Calculated properties

Task: estimate the r2SCAN meta-GGA result for TaTiSi₃C₅ [Cm, no. 8].
Answer: formation energy -0.2 eV/atom

Task: estimate the PBEsol+DMFT result for W2MnPtNi2 [P4mm] (-0.8% biaxial strain in the (100) plane).
Answer: largest lasting moment of a d shell in the paramagnet 2.581 μB and largest instantaneous moment of a d shell 3.043 μB

Q: What does SCAN+rVV10 give for MgNi₄Ga₃ [R3̄m, no. 166]?
A: The density of states within about 0.2 eV of the Fermi level is 0.436 states/eV per atom.

Task: estimate the r2SCAN meta-GGA result for Mg₂SnSe₄ [I4̄2m, no. 121].
Answer: elastic constant C13 25.59 GPa, elastic constant C33 38.67 GPa, elastic constant C44 22.07 GPa, Poisson's ratio (Hill average) 0.297, longitudinal speed of sound in a polycrystal 3.347 km/s and transverse speed of sound in a polycrystal 1.800 km/s

Q: What does HSE06 hybrid DFT give for NiNb2O6 [Cmmm] (remark: not the ground state)?
A: The calculated band gap is 2.9 eV.
Experimentally, NiNb2O6 (columbite-type orthorhombic, Pbcn) has a band gap of 2.2 eV.

Q: What does HSE12s give for ordered Sr₀.₅Ca₀.₅Se₂ [P4/nbm, no. 125] (same cell size and shape as SrCaTe₄)?
A: The calculated band gap is 1.6 eV.

Task: estimate the HSE06 hybrid DFT result for Li2MgGeTe4 [I-4] (remark: doubtful).
Answer: mean electron effective mass 0.53 m_e

Q: What does DFT-LDA give for ordered Cs₀.₅K₀.₅InF₃ [R3, no. 146]?
A: The calculated smallest direct gap is 3.229 eV.

Task: estimate the HSE06 hybrid DFT result for Rb₃TcO₄ [I4̄2m, no. 121] (uniaxial strain ∥ [100]: -2%).
Answer: calculated smallest direct gap 2.594 eV, energy relative to the unstrained cell 1.258 meV/atom and uniaxial stress, positive in tension -0.888 GPa

Q: What does r2SCAN+D3(BJ) give for C₆H₆S₄ [P2₁, no. 4]?
A: The mean electron effective mass is 2.13 m_e.

Task: estimate the r2SCAN meta-GGA result for Pd₂Ni₁₃ [P1̄, no. 2].
Answer: calculated band gap 0.0 eV

Q: What does PET-OMat-S (machine-learned potential) give for Zr₂Ti₂Ag [Cmmm, no. 65]?
A: The bulk modulus is 90 GPa.

Q: What does MACE-MPA-0 (machine-learned potential) give for Cs3Ag2I [P4/mmm] (-1.5% uniaxial strain along [100])?
A: The volume is 47 Å³/atom.

Q: What does DFT (PBEsol) give for VPb₂ [P6₂22, no. 180] (remark: not the ground state)?
A: The calculated band gap is 0.0 eV.

Q: What does OFR2 give for MnRh2Al4 [R-3m]?
A: The calculated band gap is 0.0 eV.

Task: estimate the PET-OMat-S (machine-learned potential) result for Y₂Cr₂C₃ [C2/m, no. 12] ((001) biaxial strain, ε = +1%).
Answer: volume 14 Å³/atom

Task: estimate the DFT (PBEsol) result for La₃CuSnSe₇ [P6₃, no. 173].
Answer: formation energy -1.4 eV/atom

Task: estimate the EV93 result for C12H12CrO6 [R3] (at 1 GPa) (remark: doubtful: the result may have an error that comes from the set-up or the analysis).
Answer: mean electron effective mass 6.22 m_e

Task: estimate the DFT (PBEsol) result for CaMg₅Se₆ [C2/m, no. 12].
Answer: formation energy -1.4 eV/atom

Task: estimate the PBEsol+D3 result for CNH₆F [R3m, no. 160].
Answer: mean electron effective mass 0.90 m_e

Q: What does r2SCAN meta-GGA give for β-Nb2C [P-31m] (at 3 GPa)?
A: The change in volume is -1.162 %.

Task: estimate the r2SCAN meta-GGA result for MnGa₄ [Im3̄m, no. 229] (under +1.5% shear between [110] and [001]) (remark: not the ground state).
Answer: net magnetic moment 0.2 μB/atom

Task: estimate the PBEsol+DMFT result for Fe₃CoSi₄ [R3, no. 146] (+3.6% equibiaxial strain in (0001), other strain components zero).
Answer: largest lasting moment of a d shell in the paramagnet 0.500 μB, largest instantaneous moment of a d shell 1.699 μB and mass enhancement of the quasiparticles 1.661

Task: estimate the DFT (PBEsol) result for chalcopyrite CuBSe₂ (pressure: 6 GPa).
Answer: calculated smallest direct gap 1.240 eV